| Compound | Space group | Case | Method | Remark | Result |
|---|---|---|---|---|---|
| gas-phase dissociation MoCp(allyl)(CO) → MoCp(CO) + allyl | - | - | PBE0-D3(BJ)//ωB97X-D3(BJ) | not checked against measurements; a ground state's spin is unsure | bond dissociation energy at 0 K 3.31 eV |
| SF6 adsorbed on TiN(111) whose next N layer is made up entirely of O, with one H per three O, attached to O | - | coverage 1.08 per nm², reacted: split into SF4 (unbound) and 2 × F (on Ti), 2 S-F bonds opened | vdW-DF2 | not checked against measurements; an idealized termination; other products may be lower | reactive adsorption energy from the gas (negative if exothermic) -5.91 eV |
| a-Al2O3 with an OH site density of 7.2 sites/nm² | - | reaction Mo(CO)6 → Mo(CO)5* + CO at a full inhibitor layer of butylamine (bound by BuNH2 + OH* → C4H10N* + H2O; 3.6 per nm²), less one molecule per cell,, cell footprint 1.11 nm² | ωB97M-V//r²SCAN+rVV10 | not checked against measurements; an unconfirmed saddle; one patch of a glass that a learned potential made; the slab has a lower form | transition-state energy (relative to the separated reactants) 0.36 eV; activation barrier (from the adsorbed state) 1.09 eV |
| 4H-SiC | P63mc | Hf on C's site, 4H polytype, hexagonal (h) C site, neutral, Hf relaxed off the site, like an interstitial beside a vacancy | DFT-PBEsol | from a small supercell, whose images affect the defect strongly; rough, as it relaxed to another structure than r2SCAN's; that move may be an artifact of one k-point; rough, as its distortion may be an artifact of one k-point | on-site force constant of Hf (softest direction) 11.6 eV/Å²; on-site force constant of Hf (intermediate direction) 25.5 eV/Å²; on-site force constant of Hf (stiffest direction) 36.6 eV/Å² |